At the DFT-r2SCAN level, the (010) Ta2Se3 surface (P2_1/m) (slab thickness = 6.7 Å) shows a DOS within ~0.2 eV of EF of 0.374 states/eV per atom. At the HISS+SOC level, the (110) LaYAgZn surface (P4mm) (slab thickness = 7.7 Å) (remark: doubtful) shows a DOS within ~0.2 eV of EF of 0.699 states/eV per atom.